Simulation summary

- CaTiF6 (C2/m): DFT-PBEsol lowest optical phonon frequency at Γ (imaginary shown as negative) 19.77 cm-1, direction-averaged optical dielectric constant 2.154, zero-frequency electronic refractive index (directional average) 1.468